{"formula": "a-InGaZnO₄ model prepared by cooling at 3 K/ps", "case": "In atom (bonded to 6 O; 3.86 Å from the defect) at an O vacancy (charge 0; the missing O was bonded to 1 In, 1 Ga and 1 Zn; nearest metals Zn at 1.5 Å, In at 1.6 Å, Ga at 2.6 Å, Ga at 3.3 Å and In at 3.7 Å)", "xc": "r²SCAN", "remark": "not checked against measurements; a learned potential made the glass; with the core hole its sign may differ", "initial-state indium 1s core-electron binding energy minus its mean value in the film without defects [eV]": -0.20, "initial-state chemical shift of the In 1s XPS binding energy from the same atom's defect-free value [eV]": -0.04}
{"formula": "amorphous In-Ga-O with In:Ga = 3:1", "case": "In atom (bonded to 5 O; 2.92 Å from the defect) at interstitial H (charge +1; as a hydroxyl; nearest metals Ga at 2.5 Å, In at 2.6 Å, In at 2.9 Å, In at 3.0 Å and In at 3.1 Å)", "xc": "r²SCAN", "remark": "not checked against measurements; a learned potential made the glass; without the cell's charged background, about 0.2 eV higher per unit of positive charge; with the core hole its sign may differ", "initial-state indium 1s core-electron binding energy minus its mean value in the film without defects [eV]": -0.16, "initial-state chemical shift of the In 1s XPS binding energy from the same atom's defect-free value [eV]": 0.10}
{"formula": "amorphous In-Zn-O with In:Zn = 1:2", "case": "In atom (bonded to 4 O; to 5 O without the defect; 3.43 Å from the defect) at interstitial H (charge +1; as a hydroxyl; nearest metals Zn at 2.2 Å, In at 2.5 Å, In at 2.7 Å, Zn at 2.8 Å and Zn at 2.9 Å)", "xc": "r²SCAN", "remark": "not checked against measurements; a learned potential made the glass; without the cell's charged background, about 0.2 eV higher per unit of positive charge; with the core hole its sign may differ", "initial-state indium 1s core-electron binding energy minus its mean value in the film without defects [eV]": 0.20, "initial-state chemical shift of the In 1s XPS binding energy from the same atom's defect-free value [eV]": 0.19}
{"formula": "a-InGaZnO (In:Ga:Zn = 5:1:6)", "case": "In atom (bonded to 6 O; 3.95 Å from the defect) at an O vacancy holding one H (charge -1; as H on metal; the missing O was bonded to 4 In; nearest metals In at 1.5 Å, In at 2.1 Å, In at 2.2 Å, In at 2.5 Å and Zn at 3.7 Å)", "xc": "r²SCAN", "remark": "not checked against measurements; a learned potential made the glass; it may ionize in a larger cell; metals trap two of the electrons, and in HSE06 such forms are almost never as stable as charge +1; without the cell's charged background, about 0.2 eV higher per unit of positive charge; with the core hole its sign may differ", "initial-state indium 1s core-electron binding energy minus its mean value in the film without defects [eV]": -0.06, "initial-state chemical shift of the In 1s XPS binding energy from the same atom's defect-free value [eV]": -0.12}
{"formula": "amorphous In-Ga-O with In:Ga = 2:1", "case": "In atom (bonded to 6 O; 3.51 Å from the defect) at an O vacancy holding one H (charge -1; as H on metal; the missing O was bonded to 2 In and 1 Ga; nearest metals Ga at 1.9 Å, In at 2.1 Å, In at 2.3 Å, In at 3.2 Å and Ga at 3.3 Å)", "xc": "r²SCAN", "remark": "not checked against measurements; a learned potential made the glass; metals trap two of the electrons, and in HSE06 such forms are almost never as stable as charge +1; without the cell's charged background, about 0.2 eV higher per unit of positive charge; with the core hole its sign may differ", "initial-state indium 1s core-electron binding energy minus its mean value in the film without defects [eV]": -0.21, "initial-state chemical shift of the In 1s XPS binding energy from the same atom's defect-free value [eV]": -0.08}
{"formula": "amorphous In-Zn oxide (In:Zn = 5:1)", "case": "In atom (bonded to 6 O; 2.95 Å from the defect) at interstitial H (charge +1; as a hydroxyl; nearest metals In at 2.5 Å, In at 2.6 Å, In at 2.7 Å, In at 2.8 Å and Zn at 2.9 Å)", "xc": "r²SCAN", "remark": "not checked against measurements; a learned potential made the glass; without the cell's charged background, about 0.2 eV higher per unit of positive charge; with the core hole its sign may differ", "initial-state indium 1s core-electron binding energy minus its mean value in the film without defects [eV]": -0.10, "initial-state chemical shift of the In 1s XPS binding energy from the same atom's defect-free value [eV]": 0.23}
{"formula": "a-InGaZnO (In:Ga:Zn = 3:2:1)", "case": "In atom (bonded to 6 O; 2.71 Å from the defect) at interstitial H (charge -1; as a hydroxyl; nearest metals Ga at 2.4 Å, In at 2.7 Å, Ga at 2.8 Å, Ga at 3.0 Å and Ga at 3.0 Å)", "xc": "r²SCAN", "remark": "not checked against measurements; a learned potential made the glass; metals trap two of the electrons, and in HSE06 such forms are almost never as stable as charge +1; without the cell's charged background, about 0.2 eV higher per unit of positive charge; with the core hole its sign may differ", "initial-state indium 1s core-electron binding energy minus its mean value in the film without defects [eV]": 0.41, "initial-state chemical shift of the In 1s XPS binding energy from the same atom's defect-free value [eV]": 0.28}
{"formula": "a-InGaZnO (In:Ga:Zn = 10:1:1)", "case": "In atom (with a share of the trapped electrons; neighbours O at 2.16, 2.19, 2.22 and 2.28 Å; nearest metal In at 2.95 Å; 2.94 Å from the defect) at interstitial H (charge -1; as a hydroxyl; nearest metals In at 2.4 Å, In at 2.5 Å, In at 2.7 Å, In at 2.9 Å and Ga at 3.2 Å)", "xc": "r²SCAN", "remark": "not checked against measurements; a learned potential made the glass; it may ionize in a larger cell; metals trap two of the electrons, and in HSE06 such forms are almost never as stable as charge +1; includes a lasting rearrangement of the glass; without the cell's charged background, about 0.2 eV higher per unit of positive charge; with the core hole its sign may differ", "initial-state indium 1s core-electron binding energy minus its mean value in the film without defects [eV]": 0.32, "initial-state chemical shift of the In 1s XPS binding energy from the same atom's defect-free value [eV]": 0.36}